Computed values

Within r²SCAN+rVV10, the etch step *GaCl + HCl(g) → *GaCl-Cl + H (on 1 N), where Cl is shared with Ga and Ga (HCl splitting its H-Cl bond) on GaN(0001), with three Cl for every four top Ga atoms (at a site where one Ga atom starts bonded to N at 1.94, N at 1.95, N at 1.97, Cl at 2.17 Å, 1.05 nm² cell) (remark: the polar slab has an unscreened field) is found to have a Ga-Cl distance of the newly formed bond in the product of 2.76 angstrom.